First-principles data

Compound  Space group  System  Theory  Remark  V/N [Å^3/atom]
Ag$_6$AuZnSc$_4$  I4mm, #107  -  PET-OMat-S (machine-learned potential)  -  18.8
Al$_2$CoRh$_2$MnTi$_2$  P$\bar{4}$m2, #115  -  HSE  -  13.0
HgPbBaO$_2$I$_2$  Cm, #8  -  r²SCAN  -  28.2
CoPdGe2Si2  R-3m  -  r²SCAN  -  15.2
Fe3Ir2PdNi6  Pmm2  +1.2% biaxial strain in the (001) plane  GGA-PBEsol  -  11.8
CoIrRu$_4$Si$_2$  P$\bar{4}$m2, #115  -  LDA  doubtful  12.8
AlGa$_3$As$_3$Sb  R3m, #160  -1.2% biaxial strain in the (0001) plane  r²SCAN  -  23.8
Sc$_8$TeSe$_3$  I4mm, #107  -  r²SCAN  -  23.2